formula  theory  remark  result
ditungsten carbide (111) on Ca₃SnO(110)  r2SCAN+rVV10  this method failed a lab check: work of separation  separation work 2.14 J/m2
InAlAs₂(001) with a Sc₅Sn₃ overlayer  DFT (r2SCAN)  -  interface energy E_int -0.47 J/m2
germanium(100) with a Ta₃B₄ overlayer  DFT (r2SCAN)  -  interface energy E_int 1.83 J/m2
Co₂FeSi(110)/aluminum antimonide (110)  r2SCAN+rVV10 with HSE06 band edges  this method failed a lab check: a barrier's change between two metals on one substrate  electron Schottky barrier 0.78 eV; hole Schottky barrier 0.77 eV
discandium carbide (011̄1) on silver indium telluride (001)  r2SCAN+rVV10  -  shortest distance across the interface 2.28 Å; dipole-induced potential shift at the interface -1.83 eV
P42/mnm TaO2(100) on I4/mmm TiAl3(101)  r2SCAN+rVV10  -  separation work 2.12 J/m2; shortest distance across the interface 1.78 Å; Φ(TaO₂) − Φ(TiAl₃) 0.27 eV
CuZn(110) on MgSiN2(010) (β-NaFeO2 structure)  r2SCAN+rVV10 with HSE06 band edges  -  electron Schottky barrier 2.97 eV
ruthenium dioxide (100) on lead sulfide (100)  r2SCAN+rVV10  -  shortest distance across the interface 2.49 Å; dipole-induced potential shift at the interface 1.27 eV
CoPt(001)/magnesium scandium sulfide (100)  r2SCAN+rVV10 with HSE06 band edges  this method failed a lab check: a barrier's change between two metals on one substrate  electron Schottky barrier 0.68 eV; hole Schottky barrier 1.93 eV
platinum(001)/zirconia(101) (tetragonal zirconia type)  r2SCAN+rVV10  this method failed a lab check: a work of adhesion's change between two substrates  ideal work of separation (W_sep) 1.39 J/m2; W_ad (capped at 2γ_metal) 1.39 J/m2; equilibrium wetting angle θ_eq 116 deg
HfRu on SiGe(001)  DFT (r2SCAN)  -  interface energy E_int 0.76 J/m2
4H-SiC channel with an a-Si₀.₈In₀.₂O₁.₁₆N₀.₅ dielectric  DFT (r2SCAN)  a learned potential made the glass  density of the dielectric 3.152 g cm⁻³; high-frequency dielectric constant of the insulator 2.865
Pt₂B(101̄0) on AlInP₂(100) [zincblende (110)]  r2SCAN+rVV10  this method failed a lab check: work of separation  separation work 2.12 J/m2
indium phosphide (110)/beryllium telluride (110)  r2SCAN+rVV10 with HSE06 band edges  -  valence-band edge of InP above that of BeTe -0.11 eV
W(110) on MoN-ended MoN(11−20) (δ-MoN structure)  r2SCAN+rVV10  -  ideal work of separation (W_sep) 4.76 J/m2; W_ad (capped at 2γ_metal) 4.76 J/m2; equilibrium wetting angle θ_eq 78 deg; interface distance d_int 2.07 Å
P4/nmm TmOI(001) on Fd-3m MgSc2S4(100)  r2SCAN+rVV10  -  separation work 0.18 J/m2; shortest distance across the interface 3.78 Å; dipole-induced potential shift at the interface -0.21 eV